compound & symmetry & method & remark & ΔE$_{f}$ [eV/atom] \\
\hline
GeSc$_{2}$S$_{2}$Te$_{2}$ & No. 44 & PET-OMat-S (machine-learned potential) & - & -1.01 \\
NaAgClBr & No. 160 & GGA-PBEsol & - & -1.07 \\
Sc$_{2}$GaN$_{3}$ & No. 139 & WC & - & -1.66 \\
NaAu$_{2}$N & No. 123 & DFT-LDA & doubtful: it includes the strain energy of another functional's geometry & 0.35 \\